| Crystal | Space group | System | Theory | Remark | Result | measured |
|---|---|---|---|---|---|---|
| NaSrAs | P-62m | - | Boltzmann equation in r²SCAN+rVV10 | - | fractional contribution of intermode tunnelling to κ_ph at T = 300 K from the phonon Boltzmann equation in r2SCAN 5.33 %; anisotropy factor κ_lat(max)/κ_lat(min) at T = 300 K from the BTE with the r2SCAN meta-GGA 1.34; lowest principal lattice thermal conductivity at 300 K from the phonon Boltzmann equation with r2SCAN force constants 2.50 W/m·K; r2SCAN BTE mode-averaged phonon linewidth normalized by frequency at 300 K 1.25 %; isotropic average of the lattice thermal conductivity tensor at 300 K (Boltzmann transport, r2SCAN meta-GGA) 2.78 W/m·K | - |
| Cu2ZnSiSe2S2 | P1 | - | r2SCAN | - | ΔE_f -0.58 eV/atom | - |
| AlInMgSe4 | #82 | - | HSE06 | - | calculated band gap 2.89 eV | - |
| Be5Te3Se2 | C2 | temperature: 600, bands: hse06, carriers: holes, doping: 19 | strained cells' levels (r²SCAN, without spin-orbit coupling) | - | hole deformation potential Ξ_h 1.9 eV | - |
| GaGeO3 | P-31m | - | r²SCANh | - | ΔE_f -1.84 eV/atom | - |
| Zr3S4 | #65 | - | r2SCAN | - | V/N 19.7 Å^3/atom | - |
| InAg2BSe4 | #82 | - | HSE06 | - | magnetic moment per atom 0.00 μ_B/atom | - |
| Na6Ba2Mg | C2/m | - | r2SCAN | - | rms electron velocity at the Fermi level 4.40 10⁵ m/s; intraband plasma frequency for a-axis polarisation 2.51 eV; ω_p (E ∥ b) 2.41 eV; c-axis plasma frequency 2.35 eV | - |
| AuK2P(110) surface | #63 | - | r2SCAN | - | γ_surf 0.36 J/m^2 | - |
| Ga2SiS | #122 | - | HSE06 with spin-orbit coupling where it matters, at 300 K | - | m*_DOS,e (HSE06) 0.95 mₑ | - |
| Ca3AlAs3 | Pnma | - | Boltzmann equation in r²SCAN | - | fractional contribution of intermode tunnelling to κ_ph at T = 300 K from the phonon Boltzmann equation in r2SCAN 9.79 %; anisotropy factor κ_lat(max)/κ_lat(min) at T = 300 K from the BTE with the r2SCAN meta-GGA 2.43; lowest principal lattice thermal conductivity at 300 K from the phonon Boltzmann equation with r2SCAN force constants 1.52 W/m·K; r2SCAN BTE mode-averaged phonon linewidth normalized by frequency at 300 K 1.36 %; average κ_L (r2SCAN, 300 K) 2.34 W/m·K | - |
| Hg2La | #191 | - | r2SCAN | the magnetic order is undecided | magnetic moment per atom 0.07 μ_B/atom | - |
| La9ErO15 | P1 | - | Boltzmann equation in the hybrid HSE06 | - | HSE06-BTE average phonon linewidth normalized by frequency at 300 K 16.51 % | - |
| NaCaMnO4 | Pnma | - | r²SCAN+U | - | average linear thermal expansivity at T = 300 K from a full QHA calculation with r2SCAN+U 13.5 ppm/°C; degree of cancellation of the positive thermal expansivity contribution by negative-γ phonon modes at T = 300 K (Hubbard-corrected r2SCAN) 6 %; adiabatic-to-isothermal elastic relaxation strength at 300 K calculated with r2SCAN+U 12.70 parts per thousand | - |
| Y2ZrO5 | C2/c | - | r2SCAN | - | calculated E_g (direct) 3.87 eV | - |
| Ag2InGaS4 | I-42m | - | HSE06 | - | V/N 23.2 Å^3/atom | - |
| Fe2ThGe2 | #139 | - | r2SCAN | - | V/N 17.6 Å^3/atom | - |
| Fe2HoB2(105) surface | #139 | - | r2SCAN | - | workfunction 3.15 eV | - |
| Co2SbTe2 | #194 | - | r²SCAN+rVV10 | - | theoretical density 8.13 g/cm3; energy above the lowest-energy combination of other phases 69 meV atom⁻¹; cohesive energy per atom 3.67 eV/atom; DOS at E_F 0.50 per eV per atom | - |
| AgAlTe2 | I-42d | temperature: 300 | Boltzmann equation in PET-MAD, on a structure that the potential relaxed and DFT didn't | - | orientationally averaged κ_ph at T = 300 K from the BTE with MLIP force constants 2.40 W/m·K; largest principal value of the lattice thermal conductivity tensor at 300 K (machine learning interatomic potential, phonon BTE) 2.47 W/m·K; κ_L along the lowest-κ direction at 300 K (MLIP, BTE) 2.26 W/m·K; κ_L,max/κ_L,min at 300 K (MLIP, BTE) 1.09; direction-averaged LTC in the isotopically pure limit at 300 K (MLP-based phonon BTE) 2.41 W/m·K; average phonon linewidth-to-frequency ratio at 300 K from the Boltzmann transport equation with a machine-learned interatomic potential 1.80 % | - |
| Sr2Si5N8 | #31 | - | r2SCAN | - | ΔE_f -1.39 eV/atom | - |
| Sn2ZnBeAs4 | #121 | - | HSE06 | - | calculated E_g (direct) 0.94 eV; theoretical density 5.35 g/cm3; energy above the lowest-energy combination of other phases 4 meV atom⁻¹ | - |
| Ga2Fe5Si(100) surface | #139 | - | r2SCAN | - | γ_surf 1.73 J/m^2 | - |
| Al6Fe6Sc | #71 | - | r2SCAN | - | shear modulus 89 GPa; Young's modulus E 217 GPa | - |
| GaRuCo2(110) surface | #225 | - | r2SCAN | - | γ_surf 2.10 J/m^2 | - |
| Y4GeSe3(100) surface | #139 | - | r2SCAN | - | workfunction 2.77 eV | - |
| BaZnPF | P4/nmm | - | r²SCAN+rVV10 | - | ΔE_f -2.13 eV/atom | - |
| α-B2O3 | P3121 | - | r2SCAN | - | shear modulus 50 GPa; Young's modulus E 113 GPa | B2O3 (amorphous): shear modulus 6.8 GPa (glass, listed for glass transition range), Young's modulus 17 GPa |
| Ga2Se | #164 | - | isotropic Eliashberg theory in r²SCAN | - | isotropic Eliashberg T_c 3.8 K | - |
| Sn2CdAs2 | #166 | - | r²SCAN+rVV10 | - | middle principal plasma frequency normalised by the highest 1; planar-surface α_s 38 %; daylight transmittance at a film thickness of 10 nm 10 %; −ε_1/ε_2 at 633 nm 0.00; R(633 nm) 62 %; reflectance contrast between polarisations at 633 nm 3 points | - |
| HgPt7Ca2P3(118) surface | #119 | - | r2SCAN | - | γ_surf 1.16 J/m^2 | - |
| Aurivillius-phase Ta2Bi2BaO9 | #139 | - | HSE06 | - | calculated band gap 3.62 eV | - |